Simulation summary

Q: What does CCSD(T)//PBE0-D3(BJ) give for the gas-phase reaction ZnH(OMe) → Zn + MeOH (remark: not checked against measurements)?
A: The ΔH‡ (298 K), one step is 252.3 kJ mol⁻¹.

Q: What does r²SCAN on r²SCAN+rVV10 geometries give for an N atom (bonded to 2 H, and to Al and Ni of the surface) of intact adsorbed NH2 on bare NiAl(110) (coverage 1.08 per nm²)?
A: The Bader atomic charge q(N) in the electronic ground state is -1.50 e, the q_Bader(N) with the core hole (hole charge included) is -1.40 e and the ΔN_Bader of the adsorbate (core-hole state minus ground state, overestimates charge transfer) is 0.44.

Task: estimate the DFT (r2SCAN) result for a Zn atom (bonded to 4 O; 3.67 Å from the defect) at an O vacancy holding one H (charge -1; as H on metal; the missing O was bonded to 1 In, 1 Ga and 1 Zn; nearest metals Zn at 1.5 Å, Ga at 2.0 Å, In at 2.8 Å, In at 3.2 Å and Ga at 3.3 Å) in amorphous InGaZnO₄ generated with a cooling rate of 270 K/ps (remark: such values missed their lab check; a learned potential made the glass; it may ionize in a larger cell; metals trap two of the electrons, and in HSE06 such forms are almost never as stable as charge +1; the sign means little, as η is near 1).
Answer: ⁶⁷Zn quadrupolar coupling constant C_Q -16.6 MHz and electric field gradient asymmetry parameter 0.99

Task: estimate the PBE0-D3(BJ) result for the gas-phase reaction Si(NMe2)4 + NH3 → Si(NH2)(NMe2)3 + HNMe2.
Answer: modulus of the imaginary harmonic frequency of the transition structure 949 cm⁻¹, internuclear distance of the partially broken N-H bond in the activated complex 1.349 Å, internuclear distance of the partially broken Si-N bond in the activated complex 1.934 Å, R_TS(N-H) for bond formation 1.202 Å and R_TS(Si-N) for bond formation 2.032 Å

Task: estimate the r²SCAN+rVV10 result for Hf₀.₅Zr₀.₅O₂, polar orthorhombic phase (Pca21) ((101) film, +1% biaxial strain, Hf₁₆Zr₁₆O₆₄ SQS cell, single domain, axis 1 = long axis, axis 3 ∥ P (fluorite reference)).
Answer: clamped-ion contribution to the piezoelectric constant e33 0.64 C/m2, e33^int -2.11 C/m2 and C33 at fixed internal atomic coordinates 433 GPa

Task: estimate the rev-vdW-DF2 result for a 4-layer MoS₂ slab with stacking order AbA-CaC-AbA-BcB (stacking order: bottom → top, anions: uppercase) (remark: not checked against measurements).
Answer: perpendicular separation of neighbouring atomic planes across the gap between layers 1 and 2 from the bottom 3.020 Å, perpendicular separation of neighbouring atomic planes across the gap between layers 2 and 3 from the bottom 3.018 Å and perpendicular separation of neighbouring atomic planes across the gap between layers 3 and 4 from the bottom 3.019 Å

Q: What does r²SCAN+rVV10 give for the (011) surface of antipolar orthorhombic (Pbca) HfO2 (long axis a, with water at a chemical potential of -1.0 eV from a free molecule's energy at 0 K, lowest termination found) (remark: this method missed its lab check)?
A: The surface energy is 1.38 J/m².

Task: estimate the HSE06 on r²SCAN geometries (VASP) result for Tl substituting for Ge at an intrinsic stacking fault (ISF) on (111) in germanium (Fd3̄m) (defect charge of -1) (remark: not checked against measurements).
Answer: E_seg at the site nearest the fault plane, negative for binding -0.034 eV

Q: What does scalar-relativistic r²SCAN give for a two-atom system of uncharged Li and V in free space (pair energy minus the sum of the isolated-atom energies, lowest state found) (remark: not checked against measurements; r2SCAN's free V atom has a configuration that isn't the lowest in CCSD(T))?
A: The interaction energy ΔE_int at 1.1 Å is 11.70 eV, the interaction energy ΔE_int at 1.2 Å is 7.823 eV, the interaction energy ΔE_int at 1.3 Å is 5.357 eV, the interaction energy ΔE_int at 1.4 Å is 3.597 eV, the interaction energy ΔE_int at 1.5 Å is 2.411 eV and the interaction energy ΔE_int at 1.6 Å is 1.586 eV.

Q: What does PBEsol + Boltzmann transport with a constant mean free path give for Ba₃Ir₄Ge₁₆ (I4/mmm) (r2SCAN-optimized geometry) (remark: not checked against measurements)?
A: The transverse ordinary magnetoresistance Δρ/ρ_0 (three-axis mean, B × mean free path = 100 T·nm) is 7.5 %, the transverse ordinary magnetoresistance Δρ/ρ_0 (three-axis mean, B × mean free path = 1000 T·nm) is 160 %, the three-axis-averaged longitudinal orbital magnetoresistance at Bλ = 100 T·nm is 3.1 % and the three-axis-averaged longitudinal orbital magnetoresistance at Bλ = 1000 T·nm is 33 %.

Q: What does CCSD(T)//ωB97X-D3(BJ) give for gaseous MnCp (name: (cyclopentadienyl)manganese)?
A: The vertical IP is 7.03 eV and the adiabatic ionisation potential (AIP) is 6.81 eV.

Q: What does RPBE on r²SCAN+rVV10 geometries give for a zero-bias junction of FE Hf₀.₅Zr₀.₅O₂(001) (Pca2_1) with Ti-terminated TiN(111) on both sides (film: 8 cation layers of ordered alloy, electrodes: rock-salt TiN strained to film, model: abrupt and single-domain, P reference: cubic fluorite, top interface: 1/2 O added per outermost cation, P direction: away from top) (remark: not checked against measurements; the film became distorted at an interface; the reference film became distorted at an interface)?
A: The top-contact Schottky barrier for electrons minus that of the stoichiometric contact is -0.15 eV.